DFT results

[r2SCAN + harmonic transition-state theory] a regular As-As bond near the interface of Al2O3 on As-terminated GaAs(001), 1.0 Å into the GaAs from interface 1, the upper As-terminated (001) face of GaAs against Al2O3, total charge 0, reaction: As-As + NH3 → As-NH2 + H-As (remark: one path at one site in one model; only H's modes are counted, with one too many at the saddle; no tunnelling; not checked against measurements): hydrogen-to-deuterium isotope effect on the forward reaction rate at 125 °C = 2.5, hydrogen-to-deuterium isotope effect on the forward reaction rate at 400 °C = 1.6
[r2SCAN + harmonic transition-state theory] V_O near the Al2O3/InP(001) interface (In-terminated InP), 0.1 Å into the amorphous Al2O3 from interface 1, the upper cation-terminated (001) face of InP against Al2O3, total charge +2, reaction: H in the O vacancy + H on a nearby anion → the vacancy + H2 (remark: one path at one site in one model; the reactants have a lower arrangement; only H's modes are counted; no tunnelling; not checked against measurements): hydrogen-to-deuterium isotope effect on the forward reaction rate at 125 °C = 3.0, hydrogen-to-deuterium isotope effect on the forward reaction rate at 400 °C = 2.1
[r2SCAN + harmonic transition-state theory] O_3≡Si• defect near the SiO2/Si(001) interface (model 3), 3.6 Å into the amorphous SiO2 from interface 2, total charge 0, reaction: Si-H + H2O → Si-OH + H2 (remark: one path at one site in one model; only H's modes are counted; no tunnelling; not checked against measurements): hydrogen-to-deuterium isotope effect on the forward reaction rate at 125 °C = 4.2, hydrogen-to-deuterium isotope effect on the forward reaction rate at 400 °C = 2.6, hydrogen/deuterium rate ratio of the back reaction at 125 °C = 1.5, hydrogen/deuterium rate ratio of the back reaction at 400 °C = 1.8
[r2SCAN + harmonic transition-state theory] Si dangling-bond site (neighbours: two C, one O) near the SiO2-on-3C-SiC(001) interface, 0.8 Å into the 3C-SiC from interface 2, total charge 0, reaction: Si• + H2 → Si-H + H (remark: one path at one site in one model; only H's modes are counted; no tunnelling; the same calculation in HSE06 missed its lab check): hydrogen-to-deuterium isotope effect on the forward reaction rate at 125 °C = 3.5, hydrogen-to-deuterium isotope effect on the forward reaction rate at 400 °C = 2.5, hydrogen/deuterium rate ratio of the back reaction at 125 °C = 1.7, hydrogen/deuterium rate ratio of the back reaction at 400 °C = 1.5